Computed values

| compound | system | theory | remark | result |
|---|---|---|---|---|
| elementary step *Al(CH3)3 + *MoF5 → *Al(CH3)3F + *MoF4 on the Mo(110) surface | - | r2SCAN+rVV10//rev-vdW-DF2 | this method puts whole depositions too far uphill | reaction energy at infinite separation of the adsorbed species -0.37 eV |
| reaction RhCl(CO)* → RhCl* + CO* on Al/Rh-terminated RhAl(110) precovered with 4.0 Cl per nm² | A = 1.01 nm² | RPBE//rev-vdW-DF2 | this method puts whole depositions too far uphill; the layer rearranges into a higher form than its reference, and a lower one may exist | reaction energy at infinite separation of the adsorbed species 0.47 eV |
| splitting of adsorbed CH into adsorbed carbon and hydrogen atoms on the rhodium (211) surface already carrying 5.6 carbon atoms per square nanometer | A = 1.07 nm² | rev-vdW-DF2 | not checked against measurements; the layer rearranges into a lower form than its reference; the layer has a lower arrangement that the search missed | reaction energy at infinite separation of the adsorbed species 0.37 eV |
| 4H-polytype SiC, (000-1) surface with bilayer steps, remaining dangling bonds terminated by H | reaction SiH2Cl* + H* → SiH2* + HCl(g) (elimination from an adsorbed fragment; the group's Cl leaves with the other site's H, and its Si atom bonds to that site) at an atom of a step's edge and a top atom bonded to it (Si-SiH2Cl and C-H), surface supercell of 2.62 nm² | rev-vdW-DF2//r2SCAN+rVV10 | not checked against measurements | reaction energy ΔE_r to the isolated products 2.90 eV; reaction energy with products still adsorbed 2.61 eV; energy of desorption of the gaseous product 0.29 eV |
| H-covered Ge(110) surface, apart from the reacting sites | reaction F* + H* → HF(g) (recombinative desorption) at two bonded surface atoms (Ge-F and Ge-H), surface supercell of 1.36 nm² | HSE06-D3(BJ)//r2SCAN+rVV10 | not checked against measurements | reaction energy ΔE_r to the isolated products 1.66 eV; reaction energy with products still adsorbed 1.35 eV; energy of desorption of the gaseous product 0.31 eV |
| CHC(a) → CH(a) + C(a) on the iridium (100) surface | - | rev-vdW-DF2 | not checked against measurements | reaction energy at infinite separation of the adsorbed species -0.58 eV |
| amorphous SiC:H with a hydrogen content of 42 at.% (simulation cell Si40C44H60) | reaction Si-C + HCl → Si-Cl + H-C of one molecule with one Si-C bond, minimum encountered when sampling such bonds | rev-vdW-DF2 on r2SCAN+rVV10 geometries | the same calculation in r2SCAN+rVV10 missed its lab check on reaction energies; the glass is a bond-switching model | energy change on reaction, starting from the free gas and the gas-free glass (negative when favoured) -1.54 eV |
| reaction Mo((CH3)3CN)2(N(CH3)2)2* → Mo((CH3)3CN)2(CH3NCH2)(N(CH3)2)* + H* on Si-terminated Mo5Si3(110) | - | r2SCAN+rVV10//rev-vdW-DF2 | this method puts whole depositions too far uphill | reaction energy at infinite separation of the adsorbed species 0.00 eV |
| reaction Hf(CH3O)(MeCp)2(CH3)* + H* → Hf(CH3O)(MeCp)(CH3)* + MeCpH* on Si-terminated HfSi(210) (axes b < c < a) | MeCpH: 1-methylcyclopentadiene | r2SCAN+rVV10//rev-vdW-DF2 | this method puts whole depositions too far uphill | reaction energy at infinite separation of the adsorbed species -0.51 eV |
| B/P co-doped amorphous silica (3 B and 2 P per 14 Si, Si28B6P4O75 supercell) | reaction Si-O + HCl → Si-Cl + H-O of one molecule with one Si-O bond, for cleavage of one 1.6 Å bond chosen for its low final-state energy, with attack on Si bound to 4 O and the leaving-group O joining 1 B and 1 Si at 140° | rev-vdW-DF2 on r2SCAN+rVV10 geometries | the same calculation in r2SCAN+rVV10 missed its lab check on reaction energies; the glass is a bond-switching model | energy change on reaction, starting from the free gas and the gas-free glass (negative when favoured) -0.14 eV |
| reaction Al(iPr-amd)Cl* → Al(iPr-amd)* + Cl* on Al/Cu-terminated θ-CuAl2(101) | iPr-amd: N,N'-diisopropylacetamidinate | rev-vdW-DF2 | this method puts whole depositions too far uphill | reaction energy at infinite separation of the adsorbed species 0.28 eV |
| F-covered bixbyite In2O3(111) with 3.4 F atoms per nm² | ligand transfer F* + SiCl3(CH3) → Cl* + SiFCl2(CH3), which hands Cl to a top In atom (originally bonded to 3 O and 3 F), cell area 1.78 nm² | rev-vdW-DF2//r2SCAN+rVV10 | not checked against measurements | reaction energy from the separated reactants to the separated products -0.83 eV; reaction energy to the adsorbed products, referenced to the separated reactants, excluding desorption -1.28 eV; ΔE_des of the gaseous product 0.45 eV |
| H transfer to the surface, AlH2(N(CH3)3)* → AlH(N(CH3)3)* + H*, on Al-terminated Ni2Al3(10-11) | - | rev-vdW-DF2 | this method puts whole depositions too far uphill | reaction energy at infinite separation of the adsorbed species -0.09 eV |
| reaction Al(N(CH3)2)* + H* → Al* + HN(CH3)2* on Al-terminated D023-ZrAl3(110) | - | rev-vdW-DF2 | this method puts whole depositions too far uphill | reaction energy at infinite separation of the adsorbed species 0.08 eV |
| reaction Ti(CH3CH(CH3)O)2* + H* → Ti(CH3CH(CH3)O)* + CH3CH(CH3)OH* on Si/Ti-terminated Ti5Si3(0001) | - | optB88-vdW//rev-vdW-DF2 | this method puts whole depositions too far uphill; the program warned about an electronic state | reaction energy at infinite separation of the adsorbed species 2.51 eV |
| dissociation of adsorbed SiH2I2 into SiHI2* and H* on Si-terminated CoSi2(111) bearing 0.7 ⁱPr-DAD per nm² | 1.49 nm² cell, iPr-dad: 1,4-diisopropyl-1,4-diazabutadiene | rev-vdW-DF2 | not checked against measurements | reaction energy at infinite separation of the adsorbed species -1.31 eV |
| the reaction N2O* → NO* + N* on Ru(0001) precovered with 2.9 tmm per nm² | 1.02 nm² cell, tmm: trimethylenemethane | optB88-vdW//rev-vdW-DF2 | not checked against measurements | reaction energy at infinite separation of the adsorbed species -2.00 eV |
| hydroxylated monoclinic HfO2(-111), with 2.3 terminal OH and 2.3 bridging OH per nm² | reaction O-H* + AsCl3 → O-AsCl2* + HCl (first ligand exchange), simulation cell of area 1.31 nm² | HSE06-D3(BJ)//r2SCAN+rVV10 | not checked against measurements; the reference surface relaxed to a lower form; the surface rearranged as it relaxed | reaction energy from separated reactants to separated products -0.89 eV; reaction energy at the best site found, after byproduct desorption and relative to the separated reactants -1.00 eV; ΔE_rxn from separated reactants to products still adsorbed on the surface -1.32 eV; volatile by-product desorption energy 0.43 eV |
| glassy La2Si2O7 | reaction Si-O + H2S → Si-SH + H-O of one molecule with one Si-O bond, at one typical bond | r2SCAN+rVV10 | this method missed its lab check on reaction energies; a learned potential made the glass; the search is unsure in glasses with a metal; many such bonds gave no path | energy change on reaction, starting from the free gas and the gas-free glass (negative when favoured) 1.72 eV |
| Al(acac)(CH3)* → Al(CH3)* + acac* on the Al/Ru-terminated RuAl(110) surface | acac: acetylacetonate | r2SCAN+rVV10//rev-vdW-DF2 | this method puts whole depositions too far uphill; the slab's lower magnetic state isn't used | reaction energy at infinite separation of the adsorbed species 0.62 eV |
| glassy ZrSiO4 | reaction Zr-O + NH3 → Zr-NH2 + H-O of one molecule with one Zr-O bond, one representative scissile bond (2.19 Å), attacked Zr centre bound to 7 O, leaving-group O bound to 1 Si and 2 Zr at 102° and 105° to the scissile bond | PBE0-D3(BJ) on r2SCAN+rVV10 geometries | the same calculation in r2SCAN+rVV10 missed its lab check on reaction energies; a learned potential made the glass; other bonds change too; the search is unsure in glasses with a metal; includes a lasting rearrangement of the glass | energy change on reaction, starting from the free gas and the gas-free glass (negative when favoured) 0.53 eV |
| otherwise clean InAs(110) | reaction AsH2* + H* → AsH* + H2(g) (elimination from an adsorbed fragment; the group's H leaves with the other site's H, and its As atom bonds to that site) at two bonded surface atoms (In-AsH2 and As-H), 1.57 nm² cell | RPBE//r2SCAN+rVV10 | not checked against measurements; the surface rearranged as it relaxed | reaction energy ΔE_r to the isolated products 0.40 eV; reaction energy with products still adsorbed 0.45 eV; energy of desorption of the gaseous product -0.05 eV |
| otherwise H-terminated Si(001)-(2×1) | reaction SbCl3(g) → SbCl2* + Cl* (dissociative adsorption) at neighbouring atoms of two dimers in one row (bare Si and bare Si), surface supercell of 2.36 nm² | r2SCAN+rVV10 | not checked against measurements | ΔE_rxn from the separated reactants to the product -2.98 eV |
| diamond(100)-(2×1), with one H on each dimer atom | etch step (*C)2(*CH)CH + F(g) → (*C)2(*CH)C• + HF(g) (F• taking H), 1.01 nm² cell | rev-vdW-DF2//r2SCAN+rVV10 | not checked against measurements | reaction energy from the separated reactants to the separated products -1.57 eV |
| H loss from SiH2I2* to give SiHI2* and H* on the Si-terminated (111) facet of NiSi2 already carrying 15.6 Ni adatoms per nm² | A = 1.15 nm² | optB88-vdW//rev-vdW-DF2 | not checked against measurements; an adsorbed state may be short-lived; it may split as it lands | reaction energy at infinite separation of the adsorbed species 0.08 eV |
| the reaction SiH2Cl2* → SiH2Cl* + Cl* on Ni-terminated δ-Ni2Si(100) (axes b < a < c) precovered with 22.9 Ni per nm² | 1.05 nm² cell | RPBE//rev-vdW-DF2 | not checked against measurements; an adsorbed state may be short-lived; it may split as it lands | reaction energy at infinite separation of the adsorbed species -2.09 eV |
| clean w-ZnO(10-10) | etch step F2(g) → 2 F (each on 2 Zn) (F2 breaking its F-F bond), in-plane cell area of 1.34 nm² | HSE06-D3(BJ)//r2SCAN+rVV10 | not checked against measurements; its electronic state is in doubt | reaction energy ΔE_r (product relative to isolated reactants) -2.22 eV |
| reaction Sc(Me-amd)Cp2* → ScCp2* + Me-amd* on Sc/Si-terminated ScSi(010) (axes c < a < b) | Me-amd: N,N'-dimethylacetamidinate | rev-vdW-DF2 | this method puts whole depositions too far uphill; an adsorbate's ring lies on the surface, and has nearly left its metal | reaction energy at infinite separation of the adsorbed species -0.17 eV |
| amorphous SiO2 of ordinary density, built by bond switching | reaction Si-O + H2 → Si-H + H-O of one molecule with one Si-O bond, lowest found in a search over such bonds | PBE0-D3(BJ) on r2SCAN+rVV10 geometries | the same calculation in r2SCAN+rVV10 missed its lab check on reaction energies; the glass is a bond-switching model | energy change on reaction, starting from the free gas and the gas-free glass (negative when favoured) 0.12 eV |
| cyclo[C(O)CH2CH2CCHCH2CH2CH]* + O* → cyclo[C(O)CCH2CH2CHCCH2CH2]* + OH* on Pt(111) | - | optB88-vdW//rev-vdW-DF2 | not checked against measurements | reaction energy at infinite separation of the adsorbed species 0.00 eV |
| dissociation of adsorbed CH3CCH2N(CH3)CH3 into adsorbed N(CH3)2 and CH3CCH2 on the Al-terminated NiAl(100) surface | - | RPBE//rev-vdW-DF2 | not checked against measurements | reaction energy at infinite separation of the adsorbed species -0.83 eV |
| glassy GeS2 | reaction S-S + HCl → S-Cl + H-S of one molecule with one S-S bond, d(S–S) = 2.05 Å, site selected for a low-lying TS, attacked S (1 S + 1 Ge), leaving S (1 S + 1 Ge, at 100° to the bond) | r2SCAN+rVV10 | this method missed its lab check on reaction energies; a learned potential made the glass; the attacked bond doesn't fully break | energy change on reaction, starting from the free gas and the gas-free glass (negative when favoured) 0.96 eV |